Simulation summary

At the r2SCAN meta-GGA level, interstitial H in rhombohedral LaAlO3 (space group R-3c) (in the lowest form on its migration path) (remark: rough, as the host's stress is far from linear; a rival form or path lies close; not checked against measurements) shows a relaxation volume (charge +1, Fermi level at the valence band top) of 4.1 Å³ and a relaxation volume (charge +1, Fermi level at the conduction band bottom) of 3.2 Å³.